We ran transition-state theory on r2SCAN+rVV10 on the reaction C4H9S* → C4H8 + S* + H* at a full inhibitor layer of butanethiol (bound by BuSH + F* → C4H9S* + HF; 4.2 per nm²) on amorphous HfO₂ with 6.7 × 10¹⁴ F atoms/cm² (1.19 nm² cell) (remark: this method missed its lab check on layers' densities and losses; one patch of a glass that a learned potential made; the slab has a lower form) and found that its log10 of the desorption rate constant of the gaseous product in s⁻¹ at 250 °C is 12.4.
When the reaction O-H* + Ir(acac)3 → O-Ir(acac)2* + Hacac (Ir(acac)3 = tris(acetylacetonato)iridium) at a full inhibitor layer of (dimethylamino)trimethylsilane (bound by SiMe3(NMe2) + H* → SiC3H9* + C2H7N; 2.8 per nm²), less one molecule per cell, on amorphous SiO₂ with 4.1 OH/nm² (1.45 nm² cell, gas at 10 Pa) is calculated with transition-state theory on HSE06-D3(BJ)//r2SCAN+rVV10 (remark: not checked against measurements; one patch of a glass that a learned potential made; the slab has a lower form; with estimated vibrations), the log10 of the desorption rate constant of the gaseous product in s⁻¹ at 250 °C is 12.3.
We ran transition-state theory on r2SCAN+rVV10 on the reaction Co(C5H5)* + H2 → CoH* + CpH on TiN(111), with a full layer of O in the places of the next N, and H on one O in three, carrying the product of O-H* + CoCp2 → O-Co(C5H5)* + CpH (0.93 nm² cell, gas at 10 Pa) (remark: not checked against measurements; the precursor's own reaction is doubtful; the reference surface isn't in its lowest form) and found that its log10 of the desorption rate constant of the gaseous product in s⁻¹ at 250 °C is 7.1 and its log10 of the reactive sticking coefficient at 250 °C is -14.1.
When the reaction C11H19O2* + H2 → Hthd + H* at a full inhibitor layer of 2,2,6,6-tetramethyl-3,5-heptanedione (enol) (bound by Hthd + OH* → C11H19O2* + H2O; 1.8 per nm²) on amorphous Al₂O₃ with 7.2 OH/nm² (1.11 nm² cell, gas at 10 Pa) is calculated with transition-state theory on ωB97M-V//r2SCAN+rVV10 (remark: r2SCAN+rVV10 missed its lab check on layers' densities and losses; one patch of a glass that a learned potential made; the slab has a lower form), the log10 of the desorption rate constant of the gaseous product in s⁻¹ at 250 °C is 11.7.